## Si2CN4 (Aea2), biaxially strained by +2.4% in the (001) plane, cell otherwise fixed
GFN1-xTB (tight binding) results
theoretical direct gap E_g,dir: 3.885 eV

## ordered MgGe0.5Si0.5N2 (Pc)
DFT-LDA results
theoretical direct gap E_g,dir: 3.796 eV